We ran PET-OMat-S (machine-learned potential) on hexagonal C2 Ta1 W2 (space group P63/mmc) (remark: without LO-TO splitting) and found that its highest zone-center phonon frequency is 660 cm-1.